DFT results

crystal, system, method, remark, vertical level above valence band of GaN (charge 0 to +1) [eV], relaxation energy after the vertical transition (charge 0 to +1) [eV], mass-weighted displacement ΔQ between the charge states (+1/0) [amu^½ Å]
V_N near the Si3N4/GaN(1-100) interface, "within a-Si3N4, 4.1 Å beyond interface 2, first shell of 3 Si", HSE06 hybrid DFT, one site in one model; one charge is only metastable; this method missed its lab check; includes rebonding, 2.13, 1.75, 6.4